Calculations on the band of the bend of SiH bonded to three C (6 modes per cell) at the reacting site before the step SiH4(g) → SiH3* + H* (at two bonded surface atoms (bare Si and bare C)) on otherwise H-covered 4H-SiC(11-20) (1.1 nm² cell) with PBEsol (remark: less sure, as it couples to atoms that were held) yield a harmonic band position averaged over modes with intensities as weights of 753 cm-1.
With r2SCAN, we obtain for hydrogen diffusing interstitially in cubic BN (path: the lowest for long-range travel, charge +1) (remark: not checked against measurements) a migration barrier E_m of 0.38 eV, a ΔV_m (> 0 if the migration barrier rises under compression) of -1.7 Å3, a strain derivative of the migration barrier for biaxial strain in the (001) plane (tensile positive), minimum over orientations of 44 meV/%, a maximum ∂E_m/∂ε_biax over orientations, (001) plane, tensile strain positive of 102 meV/%, a smallest signed change in migration barrier per unit tensile strain over all orientations, uniaxial stress along [110] of 22 meV/% and an upper limit over orientations of the slope of hopping barrier versus tensile strain, uniaxial loading along [110] of 66 meV/%.
With scalar-relativistic r2SCAN, we obtain for an isolated system of one neutral sulfur atom and one neutral molybdenum atom (lowest electronic state found, interaction energy divided by the bare nuclear Coulomb repulsion) (remark: not checked against measurements) a V(r)/[Z₁Z₂e²/(4πε₀r)] at a separation of 0.5 Å of 0.0644, a V(r)/[Z₁Z₂e²/(4πε₀r)] at a separation of 0.6 Å of 0.0444, a V(r)/[Z₁Z₂e²/(4πε₀r)] at a separation of 0.7 Å of 0.0319, a V(r)/[Z₁Z₂e²/(4πε₀r)] at a separation of 0.8 Å of 0.0231, a V(r)/[Z₁Z₂e²/(4πε₀r)] at a separation of 0.9 Å of 0.0164 and a V(r)/[Z₁Z₂e²/(4πε₀r)] at a separation of 1 Å of 0.0114.
With r2SCAN+rVV10//rev-vdW-DF2, we obtain for Al(CH3)* on Ir(211) (1.09 nm² surface supercell) (remark: not checked against measurements; a forced packing, past saturation) a mean reaction energy per adsorbate for forming the adlayer from Al(s), CH4(g) and H2(g), at 11.9 nm⁻² of -1.28 eV and a mean reaction energy per adsorbate for forming the adlayer from Al(s), CH4(g) and H2(g), at 12.8 nm⁻² of -1.05 eV.